{"formula": "MgCaScIn", "sg": "#216", "xc": "r2SCAN+rVV10", "volume [Å³ per atom]": 25}
{"formula": "SiSn", "sg": "#44", "case": "at p = 1 GPa", "xc": "GFN1-xTB (tight binding)", "volume [Å³ per atom]": 28}
{"formula": "In2GaAlSb4", "sg": "Pm", "xc": "PET-MAD-S 1.6 (machine-learned potential)", "volume [Å³ per atom]": 32}
{"formula": "PtSnTe3S", "sg": "#156", "xc": "rev-vdW-DF2", "volume [Å³ per atom]": 27}
{"formula": "Zr4CN", "sg": "#65", "case": "-2% isotropic strain within the (010) plane", "xc": "TM", "volume [Å³ per atom]": 16}
{"formula": "Si3GeO8", "sg": "#5", "xc": "DFT (PBEsol)", "volume [Å³ per atom]": 15}
{"formula": "L12 TiAl3", "sg": "Pm-3m", "case": "+0.5% biaxial strain in the (001) plane", "xc": "HSE03", "volume [Å³ per atom]": 16}
{"formula": "Ca4H6BrCl", "sg": "#12", "xc": "r2SCAN meta-GGA", "volume [Å³ per atom]": 15}
{"formula": "TaAg", "sg": "#12", "xc": "vdW-DF-cx", "volume [Å³ per atom]": 17}
{"formula": "K2BeGeTe4", "sg": "#82", "case": "+3% isotropic strain within the (001) plane", "xc": "rSCAN", "volume [Å³ per atom]": 34}
{"formula": "Zr2TaCN", "sg": "#5", "xc": "r2SCAN meta-GGA", "volume [Å³ per atom]": 14}
{"formula": "NaMg2AlS4", "sg": "#121", "xc": "DFT (PBEsol)", "volume [Å³ per atom]": 22}
{"formula": "MgZnSn2Se3Te", "sg": "#8", "xc": "vdW-DF2", "volume [Å³ per atom]": 32}
{"formula": "Zn2Mg2SeTe3", "sg": "R3m", "case": "+1% uniaxial strain along [11-20]", "xc": "HSE06 hybrid DFT", "volume [Å³ per atom]": 30}
{"formula": "EuOH", "sg": "#166", "case": "-3% isotropic strain within the (0001) plane", "xc": "PET-OMat-S (machine-learned potential)", "volume [Å³ per atom]": 14}
{"formula": "BaAg3In", "sg": "#107", "xc": "HSE06 hybrid DFT", "volume [Å³ per atom]": 27}